Crystal, Space group, Case, Method, Remark, Result
ordered Pb2MgSe2.5Te0.5, No. 164, -, LDA, -, calculated minimum direct band gap 0.342 eV
PbCdSnTe3, No. 156, "+3.6% biaxial strain in the (0001) plane, other dimensions held", HSE06, -, calculated minimum direct band gap 1.132 eV
PdTeO3, No. 11, +1% biaxial strain in the (001) plane, N12, -, calculated minimum direct band gap 0.905 eV
BaMg2Si2O7, C2/c, +2% uniaxial strain along [100], HSE06, -, calculated minimum direct band gap 6.496 eV; orientationally averaged effective hole mass (harmonic average) 5.173 m_e
MgHgZnTe3, Imm2, +3.6% shear strain between [010] and [001], DD-r²SCANH, -, calculated minimum direct band gap 1.533 eV
Cd5Hg2STe6, No. 8, -, LDA, doubtful: the gap is so narrow that the bands may be crossed or inverted, calculated minimum direct band gap 0.064 eV
ordered Al0.5In0.5Te0.5S2.5, No. 1, -, MS1, -, calculated minimum direct band gap 2.135 eV
InAl5PAs5, No. 25, -, mTASK, -, calculated minimum direct band gap 2.607 eV